Task: estimate the r2SCAN+rVV10 result for a surface Ti atom (bonded to 9 Ti, and to Cl and Hf of the adsorbate; 0.1 Å above the adsorbate-free surface's top heavy atom; one of 4 alike) beside reacted HfCl4 (split into Cl2Hf (on Ti) and 2 × Cl (on Ti)) on pristine Ti(0001) (coverage 0.84 per nm²) (remark: other products may be lower).
Answer: min. Ti-Ti bond distance 2.72 Å, maximum bond distance r<sub>max</sub>(Ti–Ti) 3.11 Å, distance from surface Ti to the bonded Cl atom of the adsorbate 2.49 Å and distance from surface Ti to the bonded Hf atom of the adsorbate 3.29 Å